First-principles data

Calculations on the reaction Si-O + H2O → Si-OH + H-O of one molecule with one Si-O bond in amorphous-phase Y<sub>2</sub>Si<sub>2</sub>O<sub>7</sub> (at one 1.57 Å bond chosen for a low-energy saddle point, where the Si under attack has 4 O neighbours and the leaving O has 1 Si and 1 Y, its other bond lying at 139° to this one) with r2SCAN+rVV10 (remark: barely checked against measurements; a learned potential made the glass; other bonds change too; probably about 0.2 eV too low, to judge by coupled cluster on molecules; the search is unsure in glasses with a metal; the highest of 2 saddles; the attacked bond doesn't fully break; includes a lasting rearrangement of the glass; a higher saddle may lie on the way) yield a transition-state energy (relative to the free gas and the empty glass) of -0.06 eV.
With scalar-relativistic CCSD(T), we obtain for a neutral Mo atom interacting with a neutral Pb atom in vacuum (pair energy minus the sum of the isolated-atom energies, lowest state found) (remark: not checked against measurements; lacks spin-orbit coupling, which matters here) an interaction energy (1.8 Å apart) of 10.43 eV, an interaction energy (2 Å apart) of 3.372 eV, an interaction energy (2.2 Å apart) of 0.421 eV, an interaction energy (2.4 Å apart) of -0.709 eV and an interaction energy (2.6 Å apart) of -1.249 eV.
Calculations on TiBr<sub>4</sub> on the hydroxylated (0001) face of alpha-phase Al<sub>2</sub>O<sub>3</sub> bearing 15.3 bridging OH nm⁻² (molecular adsorption, coverage 0.73 nm⁻²) with HSE06-D3//r2SCAN+rVV10 (remark: not checked against measurements) yield an adsorption energy (negative if bound) of -1.92 eV.
With ωB97X-D3(BJ), we obtain for gaseous SiI(OMe)3 (name: iodotrimethoxysilane) a zero-point energy of 3.563 eV.